| Compound | Case | Functional | Remark | Segregation energy from a substitutional site in bulk Mo (negative if bound) [eV] |
|---|---|---|---|---|
| Ga segregated at the Σ9 (114)[1-10] symmetric tilt grain boundary in bcc Mo | substituting for Mo 1.5 Å from the boundary plane, one solute atom per 0.84 nm² | r2SCAN | this method missed its lab check | -0.35 |